Formula, Functional, Remark, Result
the reaction SiH3OH* → SiH3* + OH* on Si-terminated Mo5Si3(110), harmonic transition-state theory on optB88-vdW//rev-vdW-DF2, the same calculation in rev-vdW-DF2 missed its lab check on barriers, "log10(k_f/s⁻¹) at 200 °C -0.4; log10(k_f/s⁻¹) at 300 °C 1.9; log10(k_f/s⁻¹) at 400 °C 3.4; log10 of the site-normalized backward rate constant in s⁻¹ at unit coverages, 300 °C -0.9; log10 of the reactive uptake coefficient per gas-surface collision at T = 300 °C -4.5"
conversion of adsorbed CH3CH(CH3)O and adsorbed N2H4 into adsorbed CH3CH(CH3)OH and adsorbed NH2NH on N/Ti-terminated TiN(100), harmonic transition-state theory on RPBE//rev-vdW-DF2, a lower minimum lies just before the saddle, "log10 of the forward rate coefficient in s⁻¹ per surface site at 200 °C, for unit coverages of the reactants 7.1; log10 of the forward rate coefficient in s⁻¹ per surface site at 300 °C, for unit coverages of the reactants 7.9; log10 of the forward rate coefficient in s⁻¹ per surface site at 400 °C, for unit coverages of the reactants 8.5"
reaction Nb(CH3)3Cl2* + H* → Nb(CH3)2Cl2* + CH4* on Si-terminated NbSi2(10-12), harmonic transition-state theory on RPBE//rev-vdW-DF2, -, "log10 of the forward rate coefficient in s⁻¹ per surface site at 200 °C, for unit coverages of the reactants 6.0; log10 of the forward rate coefficient in s⁻¹ per surface site at 300 °C, for unit coverages of the reactants 7.4; log10 of the forward rate coefficient in s⁻¹ per surface site at 400 °C, for unit coverages of the reactants 8.3"
the reaction SiF2* → SiF* + F* on Si-terminated CoSi2(111), harmonic transition-state theory on r2SCAN+rVV10//rev-vdW-DF2, the same calculation in rev-vdW-DF2 missed its lab check on barriers, "log10(k_f/s⁻¹) at 200 °C 0.9; log10(k_f/s⁻¹) at 300 °C 3.0; log10(k_f/s⁻¹) at 400 °C 4.4; log10 of the site-normalized backward rate constant in s⁻¹ at unit coverages, 300 °C 4.2; log10 of the reactive uptake coefficient per gas-surface collision at T = 300 °C 0.0"